Within DFT-HSE06, As_Ga in the vicinity of the Al₂O₃/In₀.₅Ga₀.₅As(001) (As-terminated) interface (depth 5.4 Å in In₀.₅Ga₀.₅As from interface 2, the lower (001) In₀.₅Ga₀.₅As face, As-terminated, in contact with Al₂O₃, bonded to 4 As) (remark: one site in one model) is found to have a total spin magnetisation in charge state 0 of 0.00 Bohr magnetons, a nearest-neighbour distance of the As atom (As–As), q = 0 of 2.548 Å and an IAO charge of the As atom, charge state 0 of 0.20 e. Within DFT-HSE06, Zn_Hf point defect close to the interface of amorphous HfO₂ on amorphous In₃GaZn₂O₈ (interface 2, depth 2.5 Å into a-HfO₂, 7 oxygen neighbors) (remark: one site in one model) is found to have a total spin magnetisation in charge state -1 of 1 Bohr magnetons, a nearest-neighbor distance of the Zn atom, to O, charge state -1 of 2.021 Å, an IAO charge of the Zn atom, charge state -1 of 1.54 e and a Hirshfeld spin moment of the O atom carrying the most spin, charge state -1 of 0.55 Bohr magnetons. Within DFT-HSE06, Pt substitutional at the S site of freestanding single-layer 1T-SnS₂ (remark: such sites, shapes and spins missed their lab check) is found to have a total spin moment, charge state +2 of 0.0 Bohr magnetons, a d_min(Pt–S) in charge state +2 of 2.34 Å, a Pt Bader charge, charge state +2 of -0.06 e, a total spin moment, charge state +1 of 1 Bohr magnetons, a d_min(Pt–S) in charge state +1 of 2.39 Å and a Pt Bader charge, charge state +1 of -0.24 e. one He atom on free-standing monolayer 1H-WS2 with a vacancy of one W and three of its S neighbours (cut from the upper face) (in its physisorption well on the way out below) was studied in r2SCAN+rVV10 (remark: the defect has reconstructed, with an atom moved to another site), where its net spin magnetic moment μs equals 0.00 Bohr magnetons. a Si vacancy near the SiO₂/4H-SiC(1-100) interface (in 4H-SiC at 1.0 Å from interface 1, a (3C, 1O)-coordinated site) was studied in DFT-HSE06 (remark: one site in one model; the defect moves or rebonds away from this site), where its total spin magnetisation in charge state -1 equals 1 Bohr magnetons, its d_min(C–C) across the vacancy, q = -1 equals 1.56 Å and its Hirshfeld spin moment of the C atom carrying the most spin, charge state -1 equals 0.54 Bohr magnetons. a Ge vacancy near the interface of SiO2 on Si0.5Ge0.5(001) strained to Si (9.0 Å into the Si0.5Ge0.5 from interface 2, at a site bonded to 2 Ge + 2 Si) was studied in DFT-HSE06 (remark: one site in one model; the defect moves or rebonds away from this site), where its total spin magnetisation in charge state -3 equals 1 Bohr magnetons, its d_min(Si-Ge) across the vacancy, q = -3 equals 2.46 Å and its Hirshfeld spin moment of the Si atom carrying the most spin, charge state -3 equals 0.22 Bohr magnetons. interstitial H close to the interface of Al₂O₃ on the In-terminated (001) surface of InAs (0.9 Å into the amorphous Al2O3 from interface 2, the lower cation-terminated (001) face of InAs against Al2O3, bonded to 1 O at charge +1, bonded to 1 Al at charge -1) was studied in DFT-HSE06 (remark: one site in one model), where its total spin magnetisation in charge state +1 equals 0.00 Bohr magnetons, its nearest-neighbor distance of the H atom, to O, charge state +1 equals 0.984 Å and its IAO charge of the H atom, charge state +1 equals 0.38 e. an OH-treated Ga dangling bond (N3 back-bonded) near the Si₃N₄/Al₀.₂₅Ga₀.₇₅N interface on the polar faces (0.6 Å inside Al₀.₂₅Ga₀.₇₅N from interface 1, where its (0001) metal face meets Si₃N₄) was studied in DFT-HSE06 (remark: one site in one model; the passivant also bonds to other atoms; its depth differs with its charge), where its total spin magnetisation in charge state 0 equals 0.00 Bohr magnetons. Within DFT-HSE06, CH occupying one S site in an unsupported 1T-phase PtS₂ monolayer (remark: such sites, shapes and spins missed their lab check) is found to have a total spin moment, charge state +1 of 0.0 Bohr magnetons, a total spin moment, charge state 0 of 1 Bohr magnetons and a total spin moment, charge state -1 of 0.0 Bohr magnetons. Within DFT-HSE06, interstitial oxygen near the interface of SiO₂ with Si₀.₇₅Ge₀.₂₅(001) pseudomorphically strained to Si (1.9 Å into amorphous SiO₂ from interface 1, bonded to 1 Ge + 2 Si at charge +1 and to 2 Si at charge -2) (remark: one site in one model) is found to have a total spin magnetisation in charge state 0 of 0.00 Bohr magnetons, a nearest-neighbor distance of the O atom, to Si, charge state 0 of 1.614 Å and an IAO charge of the O atom, charge state 0 of -0.93 e. a Ga-site vacancy close to the Al₂SiO₅/GaN(0001) interface (1.5 Å into the GaN from interface 2 (N-face (000-1) GaN against Al₂SiO₅), site bonded to 4 N) was studied in DFT-HSE06 (remark: one site in one model), where its total spin magnetisation in charge state -3 equals 0.00 Bohr magnetons and its d_min(N–N) across the vacancy, q = -3 equals 3.33 Å. interstitial H near the Al₂O₃/Ge(001) interface (3.9 Å into Ge from interface 1, upper Ge(001)/Al₂O₃ interface, 2 Ge bonds at q = +1, 1 Ge bonds at q = -1) was studied in DFT-HSE06 (remark: one site in one model), where its total spin magnetisation in charge state -1 equals 0.00 Bohr magnetons, its nearest-neighbor distance of the H atom, to Ge, charge state -1 equals 1.664 Å and its IAO charge of the H atom, charge state -1 equals -0.17 e. Within DFT-HSE06, near-interfacial arsenic vacancy in the HfO₂/GaAs(110) system (distance into GaAs from interface 1 of 7.1 Å, interface 1 being the upper (110) face of GaAs against HfO₂, neighbours 4 Ga) (remark: one site in one model; the defect moves or rebonds away from this site) is found to have a total spin magnetisation in charge state -2 of 1 Bohr magnetons, a d_min(Ga–Ga) across the vacancy, q = -2 of 2.47 Å and a Hirshfeld spin moment of the Ga atom carrying the most spin, charge state -2 of 0.17 Bohr magnetons. an O vacancy with added 2 F near the interface of monoclinic HfO2(001) on amorphous SiO2 (5.9 Å into the monoclinic HfO2 from interface 1) was studied in DFT-HSE06 (remark: one site in one model; its depth differs with its charge), where its total spin magnetisation in charge state -1 equals 1 Bohr magnetons and its Hirshfeld spin moment of the Hf atom carrying the most spin, charge state -1 equals 0.28 Bohr magnetons. a near-interface Si vacancy in Si₂N₂O/Si(001) (3.5 Å from interface 2 into the Si, bonded to 4 Si atoms) was studied in DFT-HSE06 (remark: one site in one model), where its total spin magnetisation in charge state -2 equals 0.00 Bohr magnetons and its d_min(Si–Si) across the vacancy, q = -2 equals 2.57 Å. Within DFT-HSE06, an O dangling bond with a single Si back-bond near the SiO₂/Si(111) interface (4.2 Å from interface 1 on the amorphous SiO₂ side) (remark: one site in one model; the defect moves or rebonds away from this site; its rebonding leaves an atom further out short of a bond) is found to have a total spin magnetisation in charge state 0 of 1 Bohr magnetons, a nearest-neighbor distance of the O atom, to Si, charge state 0 of 1.628 Å, an IAO charge of the O atom, charge state 0 of -0.92 e and a Hirshfeld spin moment of the Si atom carrying the most spin, charge state 0 of 0.56 Bohr magnetons. O interstitial near the amorphous HfO₂/amorphous In₂O₃ interface (2.3 Å deep in the a-In₂O₃ layer measured from interface 2, with bonds to 1 In and 1 O when charged +2, and to 3 In when charged -2) was studied in DFT-HSE06 (remark: one site in one model), where its total spin magnetisation in charge state 0 equals 0.00 Bohr magnetons, its nearest-neighbour distance of the O atom (O–O), q = 0 equals 1.462 Å and its IAO charge of the O atom, charge state 0 equals -0.45 e. O interstitial near the amorphous La₂O₃/amorphous SiO₂ interface (4.8 Å into amorphous SiO₂ from interface 2, bonded to 1 O + 1 Si at charge 0 and to 2 Si at charge -2) was studied in DFT-HSE06 (remark: one site in one model), where its total spin magnetisation in charge state 0 equals 0.00 Bohr magnetons, its nearest-neighbour distance of the O atom (O–O), q = 0 equals 1.435 Å and its IAO charge of the O atom, charge state 0 equals -0.47 e. Within DFT-HSE06, the Al_Si defect near the interface of SiO₂ with the polar faces of Al₀.₂₅Ga₀.₇₅N (5.7 Å inside the a-SiO₂ layer, measured from interface 2 with the N-face (000-1) of Al₀.₂₅Ga₀.₇₅N, site bonded to 4 O atoms) (remark: one site in one model) is found to have a total spin magnetisation in charge state 0 of 1 Bohr magnetons, a nearest-neighbor distance of the Al atom, to O, charge state 0 of 1.700 Å, an IAO charge of the Al atom, charge state 0 of 1.43 e and a Hirshfeld spin moment of the O atom carrying the most spin, charge state 0 of 0.62 Bohr magnetons. Si on Ga's site with added H near the interface of Si3N4 on the polar faces of GaN (in the GaN, 5.9 Å away from interface 1 with Si₃N₄, gallium face (0001)) was studied in DFT-HSE06 (remark: one site in one model; the passivant doesn't stay bonded at the defect), where its total spin magnetisation in charge state +1 equals 1 Bohr magnetons and its Hirshfeld spin moment of the Ga atom carrying the most spin, charge state +1 equals 0.31 Bohr magnetons. Within DFT-HSE06, interstitial C near the interface of amorphous Al2O3 on amorphous InGaZn4O7 (5.7 Å into the amorphous InGaZn4O7 from interface 2, bonded to 3 O at charge +4, bonded to 1 In + 2 O at charge +2) (remark: one site in one model; its depth differs with its charge) is found to have a total spin magnetisation in charge state +3 of 1 Bohr magnetons, a nearest-neighbor distance of the C atom, to O, charge state +3 of 1.224 Å, an IAO charge of the C atom, charge state +3 of 0.47 e and a Hirshfeld spin moment of the C atom carrying the most spin, charge state +3 of 0.52 Bohr magnetons. Within HSE06-D3(BJ) on r2SCAN+rVV10 geometries, one Cl atom on free-standing graphene with a V2 defect (position: landing site) (remark: the spin state depends on the k-mesh) is found to have a net spin magnetic moment μs of 1 Bohr magnetons. Within HSE06+D3(BJ), an O vacancy near the interface of a-HfO₂ on ML WS₂ (interface 2, depth 3.0 Å into a-HfO₂, 4 hafnium neighbors) (remark: one site in one model) is found to have a total spin magnetisation in charge state +2 of 0.00 Bohr magnetons and a d_min(Hf–Hf) across the vacancy, q = +2 of 3.39 Å. a single Ni adatom on 2% biaxially tensile-strained freestanding monolayer 2H-MoS₂ was studied in DFT-HSE06 (remark: such sites, shapes and spins missed their lab check), where its total spin moment, charge state +1 equals 1 Bohr magnetons, its d_min(Ni–S) in charge state +1 equals 2.25 Å, its Ni height above the top atomic layer in charge state +1 equals 1.22 Å, its Ni Bader charge, charge state +1 equals 0.64 e, its total spin moment, charge state 0 equals 0.0 Bohr magnetons and its d_min(Ni–S) in charge state 0 equals 2.12 Å. Within DFT-HSE06, a regular Si-Si bond with added H and F near the interface of Si4O5N2 on Si(001) (1.0 Å deep in Si, measured from interface 1) (remark: one site in one model; its rebonding leaves an atom further out short of a bond; the defect moves or rebonds away from this site) is found to have a total spin magnetisation in charge state +1 of 1 Bohr magnetons and a Hirshfeld spin moment of the Si atom carrying the most spin, charge state +1 of 0.47 Bohr magnetons. La_Al point defect close to the interface of amorphous Al₂O₃ on amorphous InGa₃Zn₂O₈ (interface 1, depth 0.4 Å into a-InGa₃Zn₂O₈, 5 oxygen neighbors) was studied in DFT-HSE06 (remark: one site in one model), where its total spin magnetisation in charge state +2 equals 0.00 Bohr magnetons, its nearest-neighbor distance of the La atom, to O, charge state +2 equals 2.230 Å and its IAO charge of the La atom, charge state +2 equals 1.18 e. near-interfacial aluminum vacancy in the Al₂O₃/Al₀.₂₅Ga₀.₇₅N(0001) system (3.4 Å into Al₀.₂₅Ga₀.₇₅N from interface 1, Ga-face Al₀.₂₅Ga₀.₇₅N (0001) / Al₂O₃, 4-fold N coordination) was studied in DFT-HSE06 (remark: one site in one model), where its total spin magnetisation in charge state -2 equals 1 Bohr magnetons, its d_min(N–N) across the vacancy, q = -2 equals 3.53 Å and its Hirshfeld spin moment of the N atom carrying the most spin, charge state -2 equals 0.76 Bohr magnetons. a single H atom on free-standing monolayer 1H-MoS₂ with O substituting one S in the top layer (landing position, incidence from above) was studied in RPBE-D3(0) on r2SCAN+rVV10 geometries, where its net spin magnetic moment μs equals 1 Bohr magnetons. H interstitial defect in the vicinity of the monoclinic ZrO₂(001)/a-SiO₂ interface (1.5 Å from interface 1 in a-SiO₂, bonded to 1 O for q = +1 and to 1 Si for q = -1) was studied in DFT-HSE06 (remark: one site in one model; its depth differs with its charge), where its total spin magnetisation in charge state +1 equals 0.00 Bohr magnetons, its nearest-neighbor distance of the H atom, to O, charge state +1 equals 0.963 Å and its IAO charge of the H atom, charge state +1 equals 0.41 e. Within DFT-HSE06, Zn_Si point defect close to the interface of amorphous SiO₂ on amorphous InGaZnO₄ (interface 2, depth 0.8 Å into a-SiO₂, 4 oxygen neighbors) (remark: one site in one model) is found to have a total spin magnetisation in charge state -2 of 0.00 Bohr magnetons, a nearest-neighbor distance of the Zn atom, to O, charge state -2 of 1.926 Å and an IAO charge of the Zn atom, charge state -2 of 1.54 e. Within DFT-HSE06, a Si vacancy near the interface of pseudomorphic Ge on Si(001) (7.5 Å from interface 1 into the Si, bonded to 4 Si atoms) (remark: one site in one model) is found to have a total spin magnetisation in charge state 0 of 0.00 Bohr magnetons and a d_min(Si–Si) across the vacancy, q = 0 of 2.94 Å. 1H-WSe₂ monolayer (free-standing) with two nearest-possible Se vacancies on opposite faces, plus one Cl atom (position: landing site) was studied in RPBE-D3(0) on r2SCAN+rVV10 geometries, where its net spin magnetic moment μs equals 1 Bohr magnetons.